Relaxed structures from a DFT study of Mg on In's site next to N on O's site in In2O3 (Ia-3)

They can include metastable forms and reference structures, such as a clean host or a free molecule. Learned potentials proposed many of the starting structures, and made any amorphous part.

A periodic cell (In63MgNO95, charge +2, net moment 2 μB), relaxed in HSE06:
160
Lattice="-10.1395 0 10.1395 -10.1395 0 -10.1395 0 -10.1395 -10.1395" pbc="T T T"
In -10.422 -10.051 -17.674
O -8.902 -9.006 -16.753
O -11.685 -8.931 -16.289
In -10.124 -7.575 -15.53
In -7.6 -9.788 -15.204
O -13.65 -8.934 -14.097
O -9.027 -8.569 -14.01
O -11.263 -6.644 -14.007
O -6.297 -9.009 -13.656
In -14.868 -10.137 -12.674
In -4.775 -10.059 -12.727
In -12.675 -7.615 -12.666
In -7.613 -7.594 -12.673
In -10.453 -5.115 -12.7
O -11.326 -9.041 -11.708
O -8.936 -6.195 -11.692
O -11.247 -3.546 -11.366
O -8.557 -8.956 -11.257
O -3.963 -8.663 -11.349
O -14.089 -8.58 -11.331
O -6.162 -6.656 -11.337
O -11.7 -6.27 -11.249
In -10.134 -7.623 -10.476
In -12.675 -9.81 -10.14
Mg -2.525 -9.304 -10.128
In -7.57 -5.448 -10.138
In -12.677 -4.746 -10.141
In -10.004 -2.678 -9.9
In -15.214 -7.622 -9.802
In -5.07 -7.62 -9.79
O -16.794 -8.956 -9.018
O -6.629 -8.956 -9.02
O -13.647 -6.267 -9.025
O -3.493 -6.266 -9.029
O -8.535 -3.913 -9.009
O -1.095 -8.661 -8.914
O -11.26 -8.581 -8.947
O -9.026 -6.636 -8.943
O -14.096 -3.543 -8.907
O -14.024 -9.04 -8.571
O -3.853 -8.991 -8.579
O -16.41 -6.195 -8.585
O -6.257 -6.197 -8.566
O -11.322 -3.825 -8.606
O -9.132 -1.154 -8.637
In -10.482 -10.137 -7.605
In -5.387 -10.121 -7.612
In -17.731 -7.591 -7.601
In -12.674 -7.615 -7.612
In -7.602 -7.609 -7.598
In -2.544 -7.605 -7.579
In -14.896 -5.116 -7.576
In -9.793 -5.075 -7.601
In -4.732 -5.063 -7.604
In -7.619 -2.533 -7.589
In -12.723 -2.65 -7.494
O -11.346 -6.153 -6.664
O -13.997 -1.138 -6.666
O -8.943 -9.022 -6.639
O -1.194 -6.193 -6.636
O -16.411 -3.957 -6.634
O -6.274 -3.949 -6.624
O -11.267 -1.543 -6.405
O -16.317 -8.569 -6.264
O -6.178 -8.573 -6.264
O -14.085 -6.646 -6.267
O -3.962 -6.626 -6.255
O -9.044 -3.489 -6.276
O -11.7 -8.93 -6.181
O -18.712 -6.258 -6.187
O -8.578 -6.256 -6.186
O -3.513 -3.862 -6.164
O -6.652 -1.193 -6.186
O -13.684 -3.911 -6.128
In -10.133 -7.599 -5.42
In -15.24 -2.525 -5.4
In -5.072 -2.531 -5.394
In -7.605 -9.791 -5.07
In -12.668 -5.434 -5.051
In -2.544 -5.431 -5.083
In -17.744 -4.727 -5.068
In -7.605 -4.729 -5.069
In -12.691 -0.326 -5.08
In -15.22 -7.579 -4.741
In -5.077 -7.602 -4.721
In -10.138 -2.531 -4.743
O -13.658 -8.934 -3.979
O -6.635 -6.26 -3.955
O -11.698 -3.862 -3.976
O -1.531 -3.909 -4.002
O -8.559 -1.194 -3.954
O -9.034 -8.573 -3.877
O -11.248 -6.627 -3.884
O -16.775 -6.259 -3.95
O -16.321 -3.507 -3.87
O -6.169 -3.495 -3.865
O -14.09 -1.554 -3.893
O -3.948 -1.547 -3.742
O -11.319 -1.114 -3.57
O -6.268 -9.024 -3.502
O -14.014 -6.197 -3.496
O -3.867 -6.166 -3.482
O -19.078 -3.957 -3.505
O -8.937 -3.95 -3.516
In -12.662 -7.608 -2.552
In -2.497 -2.647 -2.634
In -17.724 -2.53 -2.556
In -9.825 -10.12 -2.531
In -7.61 -7.61 -2.542
In -15.545 -5.07 -2.527
In -10.478 -5.063 -2.534
In -5.42 -5.085 -2.539
In -12.676 -2.533 -2.548
In -7.591 -2.534 -2.549
In -9.79 -0.001 -2.542
O -11.352 -8.993 -1.55
O -8.952 -6.196 -1.572
O -14.011 -3.949 -1.565
O -16.399 -1.117 -1.561
O -3.892 -3.878 -1.542
O -6.095 -1.155 -1.513
O -6.188 -6.641 -1.194
O -11.243 -3.489 -1.208
O -19.149 -1.576 -1.222
O -8.964 -1.566 -1.199
O -8.58 -8.956 -1.121
O -11.714 -6.267 -1.107
O -16.78 -3.883 -1.112
O -6.673 -3.911 -1.128
O -13.642 -1.2 -1.126
N -3.013 -1.376 -0.534
In -10.134 -7.619 -0.345
In -5.191 -2.672 -0.252
In -15.219 -2.535 -0.34
In -7.637 -5.445 0
In -12.675 -4.717 0
In -17.755 -0.338 -0.015
In -7.593 -0.342 0.013
In -10.133 -2.535 0.341
O -2.175 -1.251 0.376
O -8.571 -3.883 1.114
O -11.709 -1.2 1.125
O -9.043 -6.655 1.201
O -14.109 -3.488 1.208
O -16.393 -1.565 1.198
O -6.199 -1.579 1.217
O -11.34 -3.949 1.566
O -8.95 -1.117 1.562
In -9.805 -5.068 2.529
In -12.675 -2.532 2.548
In -15.56 0 2.543
In -7.624 -2.531 2.553
O -14.031 -1.113 3.567
O -9.028 -3.506 3.872
O -11.261 -1.553 3.891
O -6.625 -1.185 3.953
In -12.66 -0.327 5.081
In -10.114 -2.525 5.402
O -8.584 -1.185 6.185
O -11.351 -1.137 6.661

A periodic cell (In63MgNO95, charge +1, net moment 1 μB), relaxed in HSE06:
160
Lattice="-10.1395 0 10.1395 -10.1395 0 -10.1395 0 -10.1395 -10.1395" pbc="T T T"
In -10.43 -10.053 -17.674
O -8.907 -9.004 -16.751
O -11.688 -8.925 -16.287
In -10.129 -7.571 -15.531
In -7.6 -9.789 -15.203
O -13.649 -8.943 -14.1
O -9.029 -8.568 -14.01
O -11.262 -6.634 -14.01
O -6.291 -9.003 -13.659
In -4.769 -10.07 -12.725
In -12.676 -7.62 -12.671
In -7.61 -7.596 -12.67
In -10.459 -5.11 -12.695
O -11.33 -9.055 -11.714
O -8.932 -6.199 -11.697
O -8.562 -8.958 -11.258
O -3.947 -8.693 -11.337
O -14.094 -8.587 -11.333
O -6.157 -6.658 -11.335
O -11.198 -3.606 -11.347
O -11.701 -6.303 -11.248
In -10.134 -7.627 -10.479
In -12.676 -9.811 -10.142
Mg -2.525 -9.475 -10.125
In -7.583 -5.437 -10.136
In -12.679 -4.768 -10.143
In -10.08 -2.624 -9.88
In -15.215 -7.626 -9.8
In -5.057 -7.631 -9.796
O -16.795 -8.96 -9.018
O -6.638 -8.948 -9.023
O -13.642 -6.3 -9.025
O -3.496 -6.263 -9.03
O -8.559 -3.893 -9.018
O -1.112 -8.685 -8.923
O -11.257 -8.589 -8.948
O -9.03 -6.634 -8.944
O -14.121 -3.603 -8.894
O -14.024 -9.053 -8.571
O -3.86 -8.998 -8.575
O -16.412 -6.199 -8.579
O -6.258 -6.193 -8.572
O -11.335 -3.858 -8.591
O -9.12 -1.141 -8.625
In -5.398 -10.12 -7.615
In -17.735 -7.591 -7.604
In -12.673 -7.622 -7.61
In -7.604 -7.602 -7.601
In -2.546 -7.61 -7.592
In -14.891 -5.117 -7.574
In -9.803 -5.066 -7.607
In -4.733 -5.066 -7.602
In -12.75 -2.595 -7.583
In -7.624 -2.539 -7.597
O -11.342 -6.166 -6.658
O -14.012 -1.125 -6.658
O -8.945 -9.02 -6.638
O -1.199 -6.188 -6.636
O -16.415 -3.962 -6.628
O -6.273 -3.947 -6.624
O -11.277 -1.542 -6.414
O -16.317 -8.568 -6.265
O -6.183 -8.568 -6.262
O -14.084 -6.643 -6.262
O -3.957 -6.623 -6.256
O -9.043 -3.489 -6.272
O -11.701 -8.937 -6.182
O -18.714 -6.257 -6.186
O -8.578 -6.25 -6.187
O -3.513 -3.862 -6.169
O -6.655 -1.195 -6.188
O -13.666 -3.889 -6.144
In -10.135 -7.597 -5.419
In -15.23 -2.533 -5.405
In -5.066 -2.528 -5.383
In -7.603 -9.791 -5.069
In -12.669 -5.422 -5.058
In -2.543 -5.407 -5.065
In -17.746 -4.723 -5.068
In -7.603 -4.725 -5.064
In -12.693 -0.334 -5.089
In -15.216 -7.58 -4.737
In -5.074 -7.597 -4.721
In -10.141 -2.53 -4.749
O -13.655 -8.929 -3.979
O -16.775 -6.258 -3.951
O -11.694 -3.864 -3.971
O -1.554 -3.873 -3.961
O -8.56 -1.195 -3.954
O -9.024 -8.563 -3.878
O -11.251 -6.628 -3.881
O -6.631 -6.252 -3.947
O -16.318 -3.505 -3.867
O -6.169 -3.495 -3.864
O -14.09 -1.559 -3.889
O -3.946 -1.54 -3.754
O -11.321 -1.117 -3.575
O -6.265 -9.02 -3.501
O -14.01 -6.196 -3.491
O -3.87 -6.183 -3.491
O -19.077 -3.959 -3.51
O -8.936 -3.946 -3.51
In -17.735 -2.533 -2.551
In -9.815 -10.112 -2.533
In -12.662 -7.62 -2.536
In -7.605 -7.599 -2.537
In -15.546 -5.072 -2.528
In -10.475 -5.066 -2.534
In -5.402 -5.07 -2.521
In -2.462 -2.552 -2.519
In -12.675 -2.535 -2.55
In -7.58 -2.536 -2.531
In -14.87 -0.001 -2.538
In -9.789 -0.008 -2.544
O -8.948 -6.188 -1.562
O -14.012 -3.95 -1.566
O -16.402 -1.119 -1.562
O -11.343 -9.001 -1.548
O -3.861 -3.944 -1.549
O -6.143 -1.124 -1.536
O -6.185 -6.637 -1.189
O -11.248 -3.49 -1.207
O -19.157 -1.57 -1.217
O -8.98 -1.569 -1.198
O -8.573 -8.947 -1.119
O -11.711 -6.265 -1.107
O -16.78 -3.885 -1.113
O -6.629 -3.875 -1.103
O -13.643 -1.204 -1.127
N -3.076 -1.519 -0.589
In -10.146 -7.625 -0.338
In -5.08 -2.579 -0.261
In -15.22 -2.536 -0.343
In -7.618 -5.421 -0.003
In -12.677 -4.718 -0.001
In -17.762 -0.342 -0.015
In -7.591 -0.347 0.009
In -10.136 -2.535 0.341
O -2.171 -1.382 0.414
O -8.578 -3.884 1.115
O -11.712 -1.203 1.12
O -9.046 -6.654 1.199
O -14.111 -3.489 1.205
O -16.391 -1.568 1.195
O -6.203 -1.572 1.22
O -11.343 -3.951 1.563
O -8.952 -1.118 1.561
In -9.807 -5.068 2.529
In -12.679 -2.533 2.544
In -7.617 -2.533 2.547
In -15.564 -0.005 2.543
In -10.482 -0.002 2.536
O -14.032 -1.115 3.56
O -9.033 -3.503 3.871
O -11.263 -1.56 3.878
O -6.628 -1.188 3.957
In -12.664 -0.334 5.083
In -10.129 -2.528 5.407
O -8.574 -1.187 6.185
O -11.322 -1.106 6.627

A periodic cell (In63MgNO95, charge -1, net moment 1 μB), relaxed in HSE06:
160
Lattice="-10.1395 0 10.1395 -10.1395 0 -10.1395 0 -10.1395 -10.1395" pbc="T T T"
In -10.516 -10.099 -17.756
O -8.941 -9.025 -16.784
O -11.717 -8.953 -16.319
In -10.172 -7.613 -15.582
In -7.613 -9.792 -15.215
O -13.646 -8.95 -14.076
O -9.032 -8.571 -14.025
O -11.251 -6.645 -14.006
O -6.267 -9.029 -13.647
In -14.866 -10.138 -12.673
In -9.796 -10.136 -12.68
In -12.678 -7.601 -12.672
In -7.614 -7.603 -12.683
In -10.491 -5.072 -12.679
O -11.335 -9.024 -11.705
O -8.955 -6.183 -11.706
O -3.964 -8.596 -11.357
O -8.579 -8.947 -11.259
O -14.095 -8.571 -11.324
O -6.21 -6.644 -11.342
O -11.253 -3.503 -11.331
O -11.711 -6.263 -11.248
In -10.142 -7.602 -10.486
In -12.676 -9.793 -10.14
In -2.553 -9.762 -10.094
In -7.603 -5.415 -10.136
In -12.674 -4.723 -10.136
In -15.211 -7.603 -9.791
In -5.06 -7.612 -9.799
In -10.146 -2.523 -9.788
N -3.569 -6.213 -9.137
O -16.776 -8.942 -9.023
O -6.641 -8.937 -9.031
O -13.642 -6.263 -9.021
O -8.578 -3.871 -9.026
O -11.714 -1.195 -9.022
O -11.257 -8.57 -8.947
O -1.15 -8.537 -8.927
O -9.034 -6.636 -8.945
O -14.095 -3.504 -8.939
O -14.017 -9.024 -8.568
O -16.399 -6.184 -8.57
O -6.294 -6.159 -8.553
O -11.335 -3.956 -8.571
O -8.956 -1.107 -8.567
O -3.861 -9.004 -8.538
In -5.39 -10.119 -7.61
In -17.747 -7.6 -7.601
In -12.675 -7.604 -7.604
In -7.603 -7.601 -7.606
In -14.864 -5.069 -7.601
In -9.795 -5.069 -7.606
In -4.698 -5.116 -7.557
In -12.672 -2.533 -7.599
In -7.604 -2.536 -7.605
Mg -2.536 -7.673 -7.506
O -1.205 -6.211 -6.654
O -8.95 -9.024 -6.64
O -11.336 -6.185 -6.644
O -16.402 -3.952 -6.636
O -6.254 -3.959 -6.627
O -14.017 -1.128 -6.631
O -16.322 -8.573 -6.265
O -6.199 -8.574 -6.26
O -14.095 -6.639 -6.261
O -9.018 -3.507 -6.265
O -11.252 -1.574 -6.267
O -11.707 -8.948 -6.19
O -3.928 -6.675 -6.248
O -18.709 -6.265 -6.183
O -8.578 -6.264 -6.182
O -13.643 -3.881 -6.18
O -3.495 -3.874 -6.171
O -6.637 -1.196 -6.183
In -10.139 -7.608 -5.42
In -15.211 -2.531 -5.413
In -5.066 -2.541 -5.414
In -7.603 -9.796 -5.071
In -12.675 -5.418 -5.068
In -2.52 -5.449 -5.099
In -17.748 -4.727 -5.073
In -7.597 -4.728 -5.071
In -12.668 -0.33 -5.078
In -15.209 -7.608 -4.722
In -5.058 -7.601 -4.734
In -10.139 -2.533 -4.732
O -13.641 -8.947 -3.967
O -16.773 -6.263 -3.959
O -6.635 -6.264 -3.953
O -11.699 -3.879 -3.959
O -1.571 -3.885 -3.956
O -8.572 -1.195 -3.955
O -9.025 -8.575 -3.876
O -11.257 -6.643 -3.894
O -16.328 -3.504 -3.877
O -6.182 -3.502 -3.869
O -14.093 -1.56 -3.88
O -3.954 -1.569 -3.873
O -6.264 -9.022 -3.502
O -14.014 -6.189 -3.498
O -3.871 -6.182 -3.489
O -19.085 -3.956 -3.502
O -8.941 -3.954 -3.508
O -11.331 -1.116 -3.504
In -9.801 -10.138 -2.531
In -12.67 -7.615 -2.531
In -7.604 -7.605 -2.531
In -15.554 -5.076 -2.527
In -10.471 -5.081 -2.546
In -5.409 -5.072 -2.532
In -17.745 -2.535 -2.535
In -12.674 -2.528 -2.546
In -7.603 -2.535 -2.533
In -2.534 -2.535 -2.53
In -4.722 -0.004 -2.534
O -11.339 -9.038 -1.563
O -8.931 -6.186 -1.566
O -3.875 -3.953 -1.559
O -14.021 -3.926 -1.593
O -16.406 -1.114 -1.564
O -6.266 -1.114 -1.568
O -6.18 -6.635 -1.19
O -11.666 -6.272 -1.159
O -11.251 -3.5 -1.203
O -19.166 -1.567 -1.194
O -9.024 -1.566 -1.194
O -8.577 -8.945 -1.112
O -16.778 -3.875 -1.115
O -6.632 -3.874 -1.112
O -13.643 -1.188 -1.116
O -3.498 -1.195 -1.104
In -10.157 -7.614 -0.318
In -15.21 -2.535 -0.34
In -5.064 -2.527 -0.34
In -7.607 -5.413 0.003
In -12.659 -4.714 -0.033
In -17.754 -0.342 0.006
In -7.602 -0.34 0
In -10.136 -2.534 0.347
O -8.572 -3.877 1.121
O -11.708 -1.187 1.114
O -9.014 -6.632 1.193
O -14.116 -3.487 1.208
O -16.335 -1.559 1.194
O -6.184 -1.56 1.194
O -11.323 -3.926 1.561
O -8.945 -1.111 1.565
In -9.826 -5.087 2.541
In -12.682 -2.542 2.53
In -7.605 -2.534 2.535
In -15.557 0 2.537
In -10.487 -0.002 2.532
O -14.018 -1.114 3.505
O -9.027 -3.504 3.876
O -11.258 -1.567 3.873
O -6.634 -1.19 3.949
In -12.675 -0.348 5.067
In -10.145 -2.542 5.413
O -8.576 -1.194 6.185
O -11.334 -1.12 6.632

A periodic cell (In63MgNO95, charge +2, net moment 2 μB), relaxed in DD-r2SCAN (23.2% exact exchange):
160
Lattice="-10.079 0 10.079 -10.079 0 -10.079 0 -10.079 -10.079" pbc="T T T"
In -10.362 -9.993 -17.571
O -8.848 -8.955 -16.655
O -11.616 -8.875 -16.19
In -10.063 -7.53 -15.438
In -7.555 -9.73 -15.114
O -13.568 -8.876 -14.016
O -8.976 -8.517 -13.924
O -11.193 -6.605 -13.923
O -6.262 -8.958 -13.572
In -4.747 -10.001 -12.651
In -14.78 -10.075 -12.598
In -12.599 -7.569 -12.591
In -7.567 -7.547 -12.597
In -10.39 -5.083 -12.625
O -11.261 -8.989 -11.638
O -8.88 -6.153 -11.622
O -3.94 -8.615 -11.28
O -14.008 -8.527 -11.266
O -6.121 -6.617 -11.271
O -11.182 -3.522 -11.303
O -8.505 -8.9 -11.187
O -11.63 -6.233 -11.18
In -10.073 -7.577 -10.413
In -12.599 -9.75 -10.079
Mg -2.508 -9.257 -10.064
In -7.525 -5.413 -10.077
In -12.601 -4.718 -10.081
In -9.951 -2.656 -9.841
In -15.124 -7.576 -9.744
In -5.037 -7.574 -9.732
O -16.694 -8.899 -8.967
O -6.589 -8.899 -8.968
O -13.566 -6.231 -8.974
O -3.472 -6.23 -8.977
O -8.484 -3.886 -8.959
O -1.086 -8.604 -8.86
O -11.19 -8.527 -8.891
O -8.974 -6.596 -8.888
O -14.013 -3.519 -8.853
O -11.255 -3.809 -8.555
O -9.072 -1.145 -8.585
O -13.938 -8.987 -8.52
O -3.827 -8.943 -8.527
O -16.314 -6.152 -8.534
O -6.22 -6.157 -8.515
In -10.418 -10.075 -7.559
In -5.354 -10.06 -7.565
In -12.599 -7.568 -7.566
In -7.556 -7.562 -7.553
In -17.625 -7.544 -7.555
In -9.735 -5.043 -7.558
In -4.704 -5.031 -7.558
In -2.527 -7.559 -7.535
In -14.806 -5.083 -7.53
In -12.644 -2.629 -7.456
In -7.575 -2.517 -7.545
O -8.888 -8.969 -6.599
O -1.188 -6.153 -6.598
O -11.281 -6.112 -6.625
O -16.315 -3.934 -6.595
O -6.238 -3.927 -6.586
O -13.91 -1.128 -6.625
O -11.196 -1.534 -6.367
O -16.217 -8.518 -6.228
O -6.138 -8.52 -6.228
O -14.004 -6.606 -6.23
O -3.941 -6.586 -6.22
O -8.993 -3.468 -6.241
O -11.63 -8.874 -6.14
O -18.599 -6.222 -6.147
O -8.527 -6.219 -6.147
O -13.601 -3.884 -6.092
O -3.491 -3.836 -6.123
O -6.612 -1.188 -6.146
In -10.073 -7.551 -5.387
In -15.147 -2.509 -5.368
In -5.042 -2.514 -5.361
In -2.527 -5.399 -5.054
In -7.56 -9.731 -5.04
In -12.593 -5.4 -5.021
In -17.638 -4.698 -5.038
In -7.56 -4.699 -5.04
In -12.615 -0.322 -5.049
In -5.047 -7.554 -4.692
In -15.13 -7.534 -4.712
In -10.079 -2.514 -4.717
O -13.577 -8.879 -3.957
O -1.519 -3.884 -3.983
O -11.63 -3.836 -3.955
O -8.983 -8.52 -3.851
O -11.179 -6.588 -3.858
O -16.675 -6.223 -3.929
O -6.596 -6.223 -3.934
O -14.009 -1.543 -3.867
O -8.509 -1.188 -3.934
O -16.219 -3.485 -3.846
O -6.13 -3.472 -3.839
O -3.928 -1.539 -3.717
O -6.232 -8.971 -3.48
O -13.928 -6.157 -3.473
O -3.84 -6.122 -3.459
O -18.961 -3.934 -3.482
O -8.883 -3.927 -3.495
O -11.255 -1.103 -3.547
In -2.484 -2.633 -2.621
In -9.767 -10.059 -2.515
In -12.588 -7.564 -2.534
In -7.565 -7.563 -2.527
In -5.388 -5.052 -2.523
In -15.451 -5.038 -2.512
In -10.416 -5.032 -2.52
In -17.618 -2.513 -2.54
In -12.6 -2.516 -2.532
In -7.546 -2.518 -2.534
In -9.733 -0.001 -2.526
O -8.898 -6.156 -1.563
O -13.925 -3.927 -1.555
O -16.304 -1.106 -1.552
O -11.287 -8.946 -1.54
O -3.87 -3.848 -1.532
O -6.059 -1.148 -1.5
O -6.148 -6.601 -1.189
O -11.173 -3.466 -1.202
O -19.039 -1.565 -1.217
O -8.912 -1.555 -1.193
O -8.528 -8.898 -1.111
O -11.645 -6.231 -1.098
O -16.68 -3.856 -1.103
O -6.638 -3.887 -1.12
O -13.56 -1.193 -1.116
N -2.966 -1.37 -0.493
In -10.075 -7.572 -0.342
In -15.127 -2.518 -0.337
In -5.165 -2.659 -0.246
In -7.593 -5.412 0
In -12.599 -4.687 0.001
In -17.651 -0.334 -0.014
In -7.547 -0.337 0.013
In -10.071 -2.518 0.338
O -2.124 -1.256 0.417
O -8.518 -3.856 1.105
O -11.638 -1.193 1.116
O -8.992 -6.614 1.197
O -14.026 -3.465 1.203
O -16.291 -1.555 1.193
O -6.158 -1.568 1.215
O -11.273 -3.927 1.557
O -8.893 -1.106 1.553
In -9.746 -5.036 2.515
In -12.599 -2.516 2.533
In -7.579 -2.513 2.54
In -15.465 -0.001 2.528
O -13.944 -1.103 3.546
O -8.977 -3.484 3.848
O -11.19 -1.543 3.866
O -6.586 -1.178 3.934
In -12.583 -0.323 5.051
In -10.053 -2.509 5.37
O -8.532 -1.178 6.145
O -11.287 -1.129 6.623

A periodic cell (In63MgNO95, charge +1, net moment 1 μB), relaxed in DD-r2SCAN (23.2% exact exchange):
160
Lattice="-10.079 0 10.079 -10.079 0 -10.079 0 -10.079 -10.079" pbc="T T T"
In -10.37 -9.994 -17.57
O -8.851 -8.953 -16.652
O -11.618 -8.87 -16.187
In -10.067 -7.527 -15.438
In -7.554 -9.731 -15.112
O -13.567 -8.886 -14.018
O -8.976 -8.517 -13.923
O -11.192 -6.596 -13.924
O -6.254 -8.954 -13.575
In -4.739 -10.011 -12.647
In -12.6 -7.574 -12.595
In -7.563 -7.551 -12.593
In -10.395 -5.079 -12.619
O -11.264 -9.002 -11.643
O -8.876 -6.158 -11.626
O -3.923 -8.642 -11.267
O -14.012 -8.534 -11.267
O -6.116 -6.618 -11.269
O -11.132 -3.582 -11.283
O -8.509 -8.903 -11.188
O -11.631 -6.265 -11.178
In -10.073 -7.581 -10.415
In -12.6 -9.751 -10.08
Mg -2.505 -9.422 -10.058
In -7.538 -5.401 -10.074
In -12.601 -4.739 -10.081
In -10.03 -2.599 -9.819
In -15.124 -7.579 -9.741
In -5.024 -7.585 -9.737
O -16.694 -8.903 -8.966
O -6.596 -8.891 -8.972
O -13.56 -6.263 -8.973
O -3.474 -6.226 -8.977
O -8.509 -3.865 -8.969
O -1.101 -8.626 -8.867
O -11.186 -8.536 -8.891
O -8.978 -6.594 -8.888
O -14.039 -3.578 -8.842
O -9.059 -1.13 -8.572
O -13.937 -9 -8.518
O -3.833 -8.948 -8.521
O -16.315 -6.158 -8.527
O -6.222 -6.152 -8.52
O -11.269 -3.842 -8.538
In -5.365 -10.058 -7.568
In -12.597 -7.576 -7.562
In -7.557 -7.555 -7.555
In -17.628 -7.545 -7.557
In -9.745 -5.034 -7.563
In -4.704 -5.034 -7.555
In -7.579 -2.522 -7.553
In -2.529 -7.563 -7.546
In -14.801 -5.085 -7.528
In -12.671 -2.573 -7.545
O -8.888 -8.967 -6.598
O -11.276 -6.126 -6.617
O -1.192 -6.148 -6.596
O -16.318 -3.94 -6.589
O -6.236 -3.924 -6.585
O -13.926 -1.115 -6.617
O -11.205 -1.534 -6.375
O -16.216 -8.517 -6.228
O -6.142 -8.515 -6.226
O -14.001 -6.604 -6.225
O -3.935 -6.582 -6.22
O -8.991 -3.468 -6.237
O -11.631 -8.881 -6.14
O -18.6 -6.221 -6.145
O -8.526 -6.213 -6.148
O -13.582 -3.862 -6.108
O -3.491 -3.836 -6.128
O -6.614 -1.19 -6.147
In -10.074 -7.55 -5.386
In -15.137 -2.517 -5.373
In -5.035 -2.511 -5.35
In -12.617 -0.33 -5.058
In -7.557 -9.732 -5.038
In -12.593 -5.387 -5.028
In -2.526 -5.375 -5.035
In -17.639 -4.695 -5.036
In -7.557 -4.695 -5.034
In -15.124 -7.535 -4.707
In -5.044 -7.549 -4.693
In -10.082 -2.513 -4.723
O -13.572 -8.874 -3.955
O -8.973 -8.511 -3.852
O -11.181 -6.589 -3.854
O -16.674 -6.223 -3.929
O -6.592 -6.215 -3.926
O -11.625 -3.838 -3.95
O -1.542 -3.849 -3.942
O -14.009 -1.548 -3.863
O -8.508 -1.19 -3.933
O -16.217 -3.484 -3.842
O -6.13 -3.472 -3.838
O -3.923 -1.534 -3.727
O -11.256 -1.106 -3.551
O -6.23 -8.967 -3.478
O -13.923 -6.156 -3.468
O -3.844 -6.14 -3.467
O -18.96 -3.938 -3.487
O -8.882 -3.924 -3.489
In -9.755 -10.052 -2.517
In -12.586 -7.575 -2.518
In -7.56 -7.552 -2.521
In -15.451 -5.04 -2.512
In -10.413 -5.035 -2.519
In -5.369 -5.036 -2.506
In -17.629 -2.516 -2.533
In -12.599 -2.517 -2.533
In -7.535 -2.52 -2.515
In -2.445 -2.538 -2.506
In -14.782 0 -2.522
In -9.731 -0.007 -2.528
O -8.893 -6.147 -1.553
O -13.926 -3.927 -1.556
O -16.307 -1.108 -1.552
O -11.277 -8.952 -1.537
O -3.837 -3.91 -1.539
O -6.104 -1.118 -1.523
O -6.144 -6.596 -1.184
O -11.177 -3.467 -1.201
O -19.048 -1.559 -1.211
O -8.928 -1.559 -1.191
O -8.52 -8.889 -1.108
O -11.641 -6.228 -1.097
O -16.679 -3.858 -1.103
O -6.592 -3.851 -1.094
O -13.561 -1.197 -1.116
N -3.041 -1.504 -0.568
In -10.085 -7.578 -0.334
In -5.053 -2.565 -0.257
In -15.129 -2.519 -0.339
In -7.572 -5.388 -0.001
In -12.6 -4.688 0
In -17.657 -0.339 -0.012
In -7.544 -0.343 0.01
In -10.075 -2.518 0.339
O -2.128 -1.377 0.439
O -8.525 -3.856 1.107
O -11.641 -1.196 1.111
O -8.993 -6.613 1.196
O -14.028 -3.466 1.201
O -16.288 -1.558 1.19
O -6.161 -1.561 1.216
O -11.276 -3.929 1.555
O -8.895 -1.107 1.553
In -9.747 -5.037 2.516
In -12.602 -2.516 2.53
In -7.571 -2.516 2.534
In -15.469 -0.005 2.529
In -10.417 -0.001 2.522
O -13.945 -1.105 3.54
O -8.981 -3.481 3.847
O -11.192 -1.55 3.854
O -6.588 -1.181 3.937
In -12.586 -0.331 5.053
In -10.066 -2.513 5.375
O -8.522 -1.181 6.146
O -11.257 -1.098 6.59
